DFT results

1. Ge at the Σ5 (310)[001] symmetric tilt grain boundary in fcc Rh, one solute atom per 0.91 nm²: DFT (r2SCAN) (remark: only its sign was checked against measurements) Rice-Wang change in work of separation per solute atom, solute at its most stable site on either fracture surface (negative if embrittling) -0.99 eV, solute-induced change in work of separation, with the solute at its most stable site on either fracture surface -0.17 J m-2
2. CuAu-I ordered In₀.₅Ga₀.₅As, substitutional Te on the As site complexed with a Ga monovacancy, In and Ga in alternate (001) planes (the real alloy is mostly random), charge -2, atom: In with 3 As at 2.62 to 2.63 Å and 1 Te at 2.80 Å, 2.8 Å from the defect: DFT (r2SCAN) In Bader charge q (ground state) 0.69 e, change in In Bader charge relative to the perfect crystal -0.02 e